Computed values

Within HSE06 on r2SCAN geometries, R3m InGaZnO₄ with 11.1% of the Ga atoms replaced by W (1.4×10²¹ cm⁻³) (Ga and Zn on separate crystal planes, periodically arranged neutral dopants, cell fixed to the undoped r2SCAN one, site point group m, spin-orbit interaction omitted) (remark: not checked against measurements; another form is close in energy, and other methods may prefer it) is found to have a mean energy of the majority-spin W d level in the conduction band (above the valence band edge) of 5.10 eV, a bottom of the majority-spin W d level in the conduction band (above the valence band edge) of 5.01 eV, a top of the majority-spin W d level in the conduction band (above the valence band edge) of 5.17 eV, a filling of the majority-spin W d level in the conduction band of 0.0 % and a share on W of the majority-spin W d level in the conduction band of 64 %.